## zinc- and titanium-codoped wurtzite Al$_{0.67}$Sc$_{0.33}$N, with 8.33% and 8.33% of cation sites occupied, respectively, stress-free, one quasi-random Al24Sc16Ti4Zn4N48 cell, single domain
r2SCAN+rVV10 results
remark: functionals disagree widely
clamped-ion piezoelectric constant e33: -0.59 C/m²
internal-strain part of the piezoelectric constant e33: 3.65 C/m²

## gaseous MoCl5I
PBE0-D3(BJ) results
Mo-Cl distance (centre to ligand): 2.283 Å
Mo-I distance (centre to ligand): 2.654 Å
intrinsic atomic orbital charge on the central Mo: 1.18 e
Bader charge on the central Mo: 2.19 e